Computed values

Compound  Symmetry  Method  Result
NaSrPt6B2  P6/mmm  r2SCAN  main component Vzz of the EFG tensor at Pt 12.8 ×10²¹ V/m²; (Vxx − Vyy)/Vzz at the Pt site 0.76; main component Vzz of the EFG tensor at B -0.14 ×10²¹ V/m²
B2 CoGa  -  r2SCAN + SOC  μ_orb of Co (spins ∥ a) 0.033 μB